(100) GaPt2SiY surface (space group P4/nmm, tetragonal), 8.3 Å film
functional: r2SCAN
work function φ: 4.32 eV

TaNbMnB4 (space group Imm2), (010) surface, 6.4 Å film
functional: HSE06
remark: doubtful
work function φ: 4.64 eV

(10-10) ReB2-type ruthenium diboride surface, 5.0 Å film
functional: WC
work function φ: 4.97 eV

Sc2SiTe (space group R-3m), (10-10) surface, 3.4 Å film
functional: PBEsol
remark: doubtful
work function φ: 4.32 eV

(11-20) AlMg2Pd4Y surface (space group R-3m, rhombohedral), 6.8 Å film
functional: r2SCAN
work function φ: 3.86 eV

(11-20) AgCo surface (space group P3m1, trigonal), 8.1 Å film
functional: PBEsol
work function φ: 4.35 eV

CoPdSi4 (space group R-3m), (11-20) surface, 7.7 Å film
functional: optB88-vdW
work function φ: 4.94 eV

(110) Al3Co2Pd surface (space group P4/mmm, tetragonal), 4.0 Å film
functional: HSE12s
remark: doubtful
work function φ: 4.58 eV

(110) Ag3Au8In2 surface (space group Cmmm, orthorhombic), 21.0 Å film
functional: r2SCAN
work function φ: 4.56 eV

(110) FeRuScZr surface (space group F-43m, cubic), 8.9 Å film
functional: HSE03
remark: doubtful
work function φ: 4.24 eV

(110) Al3Co2Nb surface (space group P4/mmm, tetragonal), 6.0 Å film
functional: PBEsol
work function φ: 4.59 eV

YS (yttrium monosulfide), (001)-oriented film, about 11 Å thick, with Lu for the outermost Y
functional: PBEsol
work function φ: 2.54 eV

(111) BFe2Rh6 surface (space group Fm-3m, cubic), 4.5 Å film
functional: HSE06
remark: doubtful
work function φ: 4.75 eV

Hf4IrAu (space group P4/mmm), (110) surface, 4.6 Å film
functional: r2SCAN
work function φ: 4.01 eV

BaFe2H6, (10-11)-oriented film, about 9 Å thick (on the ordered crystal's own axes)
functional: PBEsol
work function φ: 3.57 eV

Ca4ZnAl (space group P4/mmm), (110) surface, 10.4 Å film
functional: PBEsol
work function φ: 3.01 eV

(100) AuInPd4 surface (space group C2/m, monoclinic), 12.6 Å film
functional: HISS
remark: doubtful
work function φ: 4.56 eV

(10-10) CaPtSn surface (space group P-62m, hexagonal), 6.4 Å film
functional: HSE12s
work function φ: 2.67 eV

(110) Pd2ScY surface (space group Fm-3m, cubic), 7.1 Å film
functional: r2SCAN
work function φ: 3.45 eV

(001) Mn4NbP2 surface (space group P42/mnm, tetragonal), 5.4 Å film
functional: r2SCAN
work function φ: 4.55 eV

(100) Ag5Br2F3 surface (space group C2/m, monoclinic), 20.6 Å film
functional: LDA
work function φ: 5.89 eV

AlCo2NiPt2, (010)-oriented film, about 7 Å thick (on the ordered crystal's own axes)
functional: HISS
remark: doubtful
work function φ: 4.66 eV

Ta2RuAl3 (space group P63/mmc), (10-10) surface, 13.3 Å film
functional: r2SCAN+SOC
work function φ: 4.13 eV

RuGeSi (space group P4/nmm), (100) surface, 10.2 Å film
functional: PBEsol
work function φ: 4.87 eV

(10-10) Cu2Si surface (space group P-62m, hexagonal), 9.9 Å film
functional: HISS
work function φ: 4.71 eV

(10-10) CrRh5 surface (space group P-62m, hexagonal), 8.0 Å film
functional: HSE12s
work function φ: 4.10 eV

(110) MoNb2V surface (space group Fm-3m, cubic), 11.2 Å film
functional: BLYP
work function φ: 3.69 eV

InNiBi (space group F-43m), (110) surface, 11.2 Å film
functional: HSE06
work function φ: 4.29 eV

ZrAgAl, (100) film, about 11 Å thick, with Pd for the outermost Ag
functional: LDA
work function φ: 4.15 eV

(10-11) Au2In2Sn surface (space group P-3m1, trigonal), 10.1 Å film
functional: HSE06
work function φ: 4.30 eV

ZrRuAl (space group Cmcm), (100) surface, 8.2 Å film
functional: optB88-vdW
work function φ: 4.08 eV

(10-10) Ba6CuNi surface (space group P-31c, trigonal), 13.2 Å film
functional: BLYP
work function φ: 0.67 eV